We ran HISS on an O vacancy near the interface of orthorhombic Hf$_{0.5}$Zr$_{0.5}$O$_2$(100) on amorphous SiO$_2$ (d = 5.7 Å from interface 2 into the orthorhombic Hf$_{0.5}$Zr$_{0.5}$O$_2$ layer, nearest neighbours 2 Hf, 1 Zr) (remark: one site in one model; shallow levels aren't counted; the defect moves or rebonds away from this site) and found that its stable charge with the Fermi level at the VBM of orthorhombic Hf0.5Zr0.5O2 is 2 e and its stable charge with the Fermi level at the CBM of orthorhombic Hf0.5Zr0.5O2 is -2 e.